Computed values

BeSiP2 (space group I-42d)
functional: r2SCANh
calculated minimum vertical gap between the valence and conduction bands: 1.93 eV
ρ_calc: 2.47 g/cc
E_compound − E_competing phases: -156 meV atom⁻¹

zirconium nitride (ZrN) (space group P6₃/mmc, No. 194)
functional: r2SCAN
calculated band gap Eg: 0.00 eV
observed: ZrN (phase not stated): band gap = 0 eV (metallic, no gap)

lead mercury sulfide (PbHgS₂) (space group C2/m, No. 12)
functional: PBEsol
magnetic moment per atom: 0.00 μB per atom

intermetallic PaSn₄ (space group I4/m, No. 87)
functional: r2SCAN
compression modulus: 67 GPa

Ge₂SiO₆ (space group P4₂/mnm, No. 136), temperature: 300
functional: r2SCAN
κL along the highest-κ direction at 300 K (r2SCAN, BTE): 42.36 W/(m·K)
isotopically pure average lattice thermal conductivity at 300 K (r2SCAN, BTE): 38.15 W/(m·K)
r2SCAN BTE 4ph share of heat-carrying phonon scattering at T = 300 K: 1.8 %
Λ at κ_cum/κL = 0.5 (r2SCAN phonon BTE, 300 K): 90.0 nm
lattice thermal conductivity along the a axis at 300 K from the Boltzmann transport equation with r2SCAN: 33.45 W/(m·K)
κL along b at 300 K (r2SCAN, phonon BTE): 33.45 W/(m·K)

IrZnGa2 (space group P42nm)
functional: r2SCAN
E_compound − E_competing phases: 23 meV atom⁻¹

niobium molybdenum oxide (Nb₂MoO₈) (space group Cmm2, No. 35)
functional: HSE06, on the structure from r2SCAN+rVV10
high-frequency dielectric constant (HSE06): 5.73

Ba₃LaAlTiO₈ (space group Pc, No. 7)
functional: r2SCAN
G-modulus: 39 GPa
Young's modulus: 102 GPa